[HSE06 on r²SCAN geometries] amorphous InGaZnO4, Zn atom (bonded to 4 O; to 5 O without the defect; 2.49 Å from the defect) at an O vacancy holding one H (charge +1; as H on metal; the missing O was bonded to 2 In and 2 Zn; nearest metals Zn at 1.9 Å, In at 2.0 Å, In at 2.4 Å, Zn at 2.5 Å and Zn at 3.8 Å) (remark: such values missed their lab check; a learned potential made the glass): ⁶⁷Zn NQCC (C_Q) = -33.8 MHz